First-principles data

- the aqueous cleavage of the Si-Si bond of SiH2(OH)-SiH2PH2 (a cluster model of phosphorus-doped silicon) by F⁻, 3 further explicit waters, etchant at 1 mol/L, associative path: r2SCAN-D4/SMD//B3LYP-D4 (remark: this method missed its lab check) G(reactant complex) − G(separated reactants) at 25 °C 13.3 kJ mol⁻¹, activation free energy from the separated reactants to the first transition state (Si–F bond formation) at 25 °C 47.9 kJ mol⁻¹, free energy of intermediate 1 (adduct) at 25 °C with respect to the separated reactants 31.9 kJ mol⁻¹, ΔG(separated reactants → TS2) for Si–Si bond cleavage at 25 °C 49.6 kJ mol⁻¹, relative Gibbs energy ΔG of INT2 (bond cleaved, incoming group bound to the central atom, 25 °C, separated reactants as zero) 40.0 kJ mol⁻¹, ΔG‡ for H transfer via TS3 measured from the separated reactants at 25 °C 33.8 kJ mol⁻¹
- Sn–O bond cleavage in Sn(OH)3-OSn(OH)3 (a cluster model of SnO2) by F⁻ in aqueous solution, 1 further explicit water, etchant at 1 mol/L, a path on which the metal first binds the new group: ωB97M-V/C-PCM//B3LYP-D4 (remark: this method missed its lab check; includes the metal's uptake of water; the metal may hold too few waters; with so few waters the separated reactants lie too high, so the etchant seems too reactive; forms with a further bridge, which can be much lower, were left out) G(reactant complex) − G(separated reactants) at 25 °C -69.2 kJ mol⁻¹, free energy of intermediate 1 (bond not yet cleaved, new ligand other than water bound to the metal) at 25 °C with respect to the separated reactants -114.6 kJ mol⁻¹, Gibbs free energy of the second transition state (H transfer) relative to the separated reactants at 25 °C -65.4 kJ mol⁻¹, free energy of intermediate 2, with the bond unbroken and a new non-aqua ligand on the metal centre, relative to the isolated reactants at 25 °C -136.4 kJ mol⁻¹, Gibbs free energy of TS3 (Sn-O bond cleavage) relative to the separated reactants at 25 °C -60.9 kJ mol⁻¹, relative free energy of the product complex (PC) at 25 °C, with the sum of the isolated reactants set to zero -63.8 kJ mol⁻¹
- aqueous cleavage of the Si-Si bond of SiH2(OH)-SiH2BH3⁻ (a cluster model of boron-doped silicon) by HF2⁻, 3 further explicit waters, etchant at 1 mol/L, associative path: PBE0-D3(BJ)/SMD//B3LYP-D4 (remark: this method missed its lab check; continuum solvation is poor at so high a charge) G(reactant complex) − G(separated reactants) at 25 °C 19.2 kJ mol⁻¹, G(adduct intermediate) − G(separated reactants) at 25 °C 57.0 kJ mol⁻¹, Gibbs free energy of TS2 (Si–Si cleavage with 2 H transfers) relative to the separated reactants at 25 °C 129.3 kJ mol⁻¹, relative free energy of the product complex (PC) at 25 °C, with the sum of the isolated reactants set to zero -76.2 kJ mol⁻¹
- Si–O bond scission in Si(CH3)(OH)2–OH (low-k SiCOH cluster model) by HF together with H3O⁺ in water, 3 further explicit waters, etchant at 1 mol/L, its parts already together, associative path: PBE0-D3(BJ)/SMD//B3LYP-D4 (remark: this method missed its lab check) G(reactant complex) − G(separated reactants) at 25 °C 16.2 kJ mol⁻¹, relative Gibbs free energy of TS1 (Si-F bond forming and 3 H transfers, 25 °C, separated reactants set to zero) 66.8 kJ mol⁻¹, free energy of intermediate 1 (adduct) at 25 °C with respect to the separated reactants 27.5 kJ mol⁻¹, Gibbs free energy of the second intermediate (adduct) relative to the separated reactants at 25 °C 27.2 kJ mol⁻¹, relative free energy of the product complex (PC) at 25 °C, with the sum of the isolated reactants set to zero -8.1 kJ mol⁻¹
- reaction [SiF3–OB(OH)3]⁻(aq) + OH⁻(aq) (Si–O cleavage, borosilicate glass cluster model), 3 further explicit waters, etchant at 1 mol/L, associative path: PBE0-D3(BJ)/SMD//B3LYP-D4 (remark: this method missed its lab check; continuum solvation is poor at so high a charge) G(reactant complex) − G(separated reactants) at 25 °C 34.4 kJ mol⁻¹, relative Gibbs energy of TS1 (Si-O bond forming and H transfer, 25 °C, separated reactants taken as zero) 49.7 kJ mol⁻¹, free energy of intermediate 1 (adduct) at 25 °C with respect to the separated reactants -34.7 kJ mol⁻¹, ΔG_TS2 relative to the free reactants (Si-O bond forming, T = 25 °C) 15.7 kJ mol⁻¹, Gibbs free energy of the second intermediate (adduct) relative to the separated reactants at 25 °C 6.8 kJ mol⁻¹, relative free energy of TS3 (2 H transfers, 25 °C, isolated reactants = 0) 26.1 kJ mol⁻¹
- the aqueous cleavage of the Si-O bond of Si(NHSiH3)(OSiH3)(OH)-OSiH3 (a cluster model of silicon oxynitride) by HF, 3 further explicit waters, etchant at 1 mol/L, associative path: r2SCAN-D4/SMD//B3LYP-D4 (remark: this method missed its lab check) G(reactant complex) − G(separated reactants) at 25 °C 22.3 kJ mol⁻¹, activation free energy from the separated reactants to the first transition state (Si–F bond formation) at 25 °C 50.3 kJ mol⁻¹, free energy of intermediate 1 (adduct) at 25 °C with respect to the separated reactants 40.1 kJ mol⁻¹, Gibbs free energy of the second intermediate (adduct) relative to the separated reactants at 25 °C 39.2 kJ mol⁻¹, relative Gibbs energy of intermediate 3 (adduct, 25 °C, separated reactants = 0) 38.0 kJ mol⁻¹, relative free energy of the product complex (PC) at 25 °C, with the sum of the isolated reactants set to zero 15.2 kJ mol⁻¹
- aqueous cleavage of the Si-O bond of Si(OH)3-OAl(OH)3⁻ (a cluster model of a silicate of Al) by F⁻, 3 further explicit waters, etchant at 1 mol/L, associative path: LC-ωPBE-D3(BJ)/SMD//B3LYP-D4 (remark: this method missed its lab check; continuum solvation is poor at so high a charge; includes the metal's uptake of water; the metal may hold too few waters; forms with a further bridge, which can be much lower, were left out) G(reactant complex) − G(separated reactants) at 25 °C 23.5 kJ mol⁻¹, activation free energy from the separated reactants to the first transition state (Si–F bond formation) at 25 °C 72.0 kJ mol⁻¹, G(adduct intermediate) − G(separated reactants) at 25 °C 68.3 kJ mol⁻¹, free energy of the second transition state (Si–O bond breaking and 2 hydrogen transfers) with respect to the isolated reactants at 25 °C 108.9 kJ mol⁻¹, relative free energy of the product complex (PC) at 25 °C, with the sum of the isolated reactants set to zero 67.5 kJ mol⁻¹
- H3PO4-assisted hydrolysis of the Si–F bond in Si(OSiH3)3–F (a cluster model of fluorinated SiO2) in aqueous solution, 3 further explicit waters, etchant at 1 mol/L, associative path: ωB97M-V/SMD//B3LYP-D4 (remark: this method missed its lab check) G(reactant complex) − G(separated reactants) at 25 °C 35.6 kJ mol⁻¹, activation free energy from the separated reactants to the first transition state (Si–O bond formation) at 25 °C 56.4 kJ mol⁻¹, free energy of intermediate 1 (adduct) at 25 °C with respect to the separated reactants 51.2 kJ mol⁻¹, Gibbs free energy of TS3 (Si-F bond cleavage and H transfer) relative to the separated reactants at 25 °C 71.5 kJ mol⁻¹, relative free energy of the product complex (PC) at 25 °C, with the sum of the isolated reactants set to zero 41.3 kJ mol⁻¹
- the aqueous oxidation of the Ge-Si bond of GeH2(SiH3)-SiH3 (a cluster model of SiGe) by HO2⁻, 3 further explicit waters, etchant at 1 mol/L, multistep oxidation: r2SCAN-D4/SMD//B3LYP-D4 (remark: this method missed its lab check) G(reactant complex) − G(separated reactants) at 25 °C 16.3 kJ mol⁻¹, activation free energy from the separated reactants to the first transition state (Si–O bond formation) at 25 °C 34.1 kJ mol⁻¹, ΔG(INT) vs. separated reactants (bond intact, 25 °C) 10.7 kJ mol⁻¹, Gibbs energy of the second transition state relative to the separated reactants (Ge-O forms, Ge-Si breaks and O-O breaks, 25 °C) 14.0 kJ/mol, relative free energy of the product complex (PC) at 25 °C, with the sum of the isolated reactants set to zero -412.1 kJ mol⁻¹
- the aqueous cleavage of the Si-O bond of Si(OSiH3)2F-OSiH3 (a cluster model of SiO2) by water (helped by ethylenediamine), 3 further explicit waters, etchant at 1 mol/L, associative path: ωB97M-V/C-PCM//B3LYP-D4 (remark: this method missed its lab check) G(reactant complex) − G(separated reactants) at 25 °C 39.2 kJ mol⁻¹, relative Gibbs energy of TS1 (Si-O bond forming and H transfer, 25 °C, separated reactants taken as zero) 38.7 kJ mol⁻¹, free energy of intermediate 1 (adduct) at 25 °C with respect to the separated reactants -4.1 kJ mol⁻¹, Gibbs free energy of the second intermediate (adduct) relative to the separated reactants at 25 °C 27.6 kJ mol⁻¹, Gibbs free energy of TS3 (Si-O bond cleavage) relative to the separated reactants at 25 °C 41.0 kJ mol⁻¹, relative free energy of the product complex (PC) at 25 °C, with the sum of the isolated reactants set to zero 23.0 kJ mol⁻¹
- the aqueous cleavage of the Ge-H bond of Ge(GeH3)2F-H (a cluster model of germanium) by water, 3 further explicit waters, in pure water, associative path: r2SCAN-D4/SMD//B3LYP-D4 (remark: this method missed its lab check) G(reactant complex) − G(separated reactants) at 25 °C 20.4 kJ mol⁻¹, G(adduct intermediate) − G(separated reactants) at 25 °C 18.2 kJ mol⁻¹, free-energy change at 25 °C on going from the separated reactants to the second transition state (in which Ge–H breaks and 4 H transfers occur) 112.7 kJ mol⁻¹, relative free energy of the product complex (PC) at 25 °C, with the sum of the isolated reactants set to zero -4.7 kJ mol⁻¹
- OH⁻-induced rupture of the Si–Cl bond of SiH3-Cl in aqueous media, 3 further explicit waters, etchant at 1 mol/L, direct path with no adduct: r2SCAN-D4/SMD//B3LYP-D4 (remark: this method missed its lab check) G(reactant complex) − G(separated reactants) at 25 °C 32.2 kJ mol⁻¹, relative free energy of the product complex (PC) at 25 °C, with the sum of the isolated reactants set to zero -89.5 kJ mol⁻¹
- aqueous cleavage of the B-N bond of B(OH)2-NHB(NH2)2 (a cluster model of boron nitride) by water (helped by H3PO4), 3 further explicit waters, etchant at 1 mol/L, associative path: r2SCAN-D4/SMD//B3LYP-D4 (remark: this method missed its lab check) G(reactant complex) − G(separated reactants) at 25 °C -13.4 kJ mol⁻¹, activation free energy from the separated reactants to the first transition state (B–O bond formation) at 25 °C 32.4 kJ mol⁻¹, free energy of intermediate 1 (adduct) at 25 °C with respect to the separated reactants 10.8 kJ mol⁻¹, Gibbs free energy of the second intermediate (adduct) relative to the separated reactants at 25 °C -3.5 kJ mol⁻¹, Gibbs free energy of TS3 (B-N bond cleavage) relative to the separated reactants at 25 °C 12.4 kJ mol⁻¹, relative free energy of the product complex (PC) at 25 °C, with the sum of the isolated reactants set to zero -34.7 kJ mol⁻¹
- aqueous cleavage of the As-O bond of As(OH)2-OAs(OH)2 (a cluster model of the native oxide of a III-V compound of As) by F⁻, 3 further explicit waters, etchant at 1 mol/L, associative path: ωB97M-V/SMD//B3LYP-D4 (remark: this method missed its lab check) G(reactant complex) − G(separated reactants) at 25 °C 16.2 kJ mol⁻¹, G(adduct intermediate) − G(separated reactants) at 25 °C 54.5 kJ mol⁻¹, ΔG(isolated reactants → transition state 2) for cleavage of the As–O bond at 25 °C 63.3 kJ mol⁻¹, relative free energy of the product complex (PC) at 25 °C, with the sum of the isolated reactants set to zero 36.1 kJ mol⁻¹
- the aqueous cleavage of the Si-F bond of Si(SiH3)3-F (a cluster model of silicon after a halogen's etch) by water, 3 further explicit waters, in pure water, associative path: ωB97M-V/SMD//B3LYP-D4 (remark: this method missed its lab check) G(reactant complex) − G(separated reactants) at 25 °C 15.3 kJ mol⁻¹, G(adduct intermediate) − G(separated reactants) at 25 °C 73.1 kJ mol⁻¹, free energy of the second transition state (Si–F bond breaking and 2 hydrogen transfers) with respect to the isolated reactants at 25 °C 77.9 kJ mol⁻¹, relative free energy of the product complex (PC) at 25 °C, with the sum of the isolated reactants set to zero 29.2 kJ mol⁻¹
- aqueous Ge-Si oxidation by CH3CO3H (SiGe cluster model: Ge(OH)2F-SiH3), 3 further explicit waters, etchant at 1 mol/L, multistep oxidation: r2SCAN-D4/SMD//B3LYP-D4 (remark: this method missed its lab check) G(reactant complex) − G(separated reactants) at 25 °C 14.1 kJ mol⁻¹, G(adduct intermediate) − G(separated reactants) at 25 °C 26.0 kJ mol⁻¹, ΔG(TS2) vs. separated reactants (Si–O forming, Ge–Si and O–O breaking, H transfer, 25 °C) 64.9 kJ mol⁻¹, relative free energy of the product complex (PC) at 25 °C, with the sum of the isolated reactants set to zero -416.2 kJ mol⁻¹